LaPtAuSi2 (P4/nmm), (100) surface, 10.8 Å film | HISS+SOC | density of states within about 0.2 eV of the Fermi energy: 0.369 states/eV per atom
TlSe-type InGaSe2(100) slab (#140), 12.2 Å slab | hybrid DFT (HSE06) | density of states within about 0.2 eV of the Fermi energy: 0.140 states/eV per atom
In3AlN3P (P3m1) | vdW-DF2 | density of states within about 0.2 eV of the Fermi energy: 0.099 states/eV per atom
Ag2 Ba1 Ga4 Pd1 (#166) | DFT-LDA | density of states within about 0.2 eV of the Fermi energy: 0.428 states/eV per atom
Ga1 Hf2 N1(11-20) slab (#166), 9.5 Å slab | optB86b-vdW | density of states within about 0.2 eV of the Fermi energy: 0.419 states/eV per atom
Ag3 Te1(111) slab (#221), 9.8 Å slab | r2SCAN+SOC | density of states within about 0.2 eV of the Fermi energy: 0.204 states/eV per atom
Pt8 Ti1, thin film exposing the (100) face, film thickness ~8 Å | DFT-LDA | density of states within about 0.2 eV of the Fermi energy: 1.237 states/eV per atom
Ag2 Al1 Y3(110) slab (#123), 7.5 Å slab | SOGGA | density of states within about 0.2 eV of the Fermi energy: 1.109 states/eV per atom
S1 Sb2 W1 (#12) | DFT (PBEsol) | density of states within about 0.2 eV of the Fermi energy: 0.157 states/eV per atom | isotropic shear modulus μ (Hill approximation): 31.04 GPa | VRH-averaged elastic modulus E: 78.87 GPa | Poisson's ratio (Voigt–Reuss–Hill average): 0.270 | polycrystalline longitudinal elastic wave velocity v_l: 3.470 km/s | transverse sound velocity v_t of the polycrystalline aggregate: 1.947 km/s
Cr1 O4 Ru1 (#65) | mBEEF (remark: doubtful) | density of states within about 0.2 eV of the Fermi energy: 0.370 states/eV per atom | DOS spin polarization near E_F: 50.55 % | largest on-site spin moment: 2.439 Bohr magnetons
Cu2 Ga1 Ti1(110) slab (#225), 4.2 Å slab | hybrid DFT (HSE06) | density of states within about 0.2 eV of the Fermi energy: 0.626 states/eV per atom
Ni1 Ru4 (#71) | hybrid DFT (HSE06) | density of states within about 0.2 eV of the Fermi energy: 0.664 states/eV per atom